{"compound": "silver mercury gallium selenide (AgHg2GaSe4)", "space_group": "I-42m", "method": "HSE06 hybrid DFT", "calculated minimum vertical gap between the valence and conduction bands [eV]": 0.60}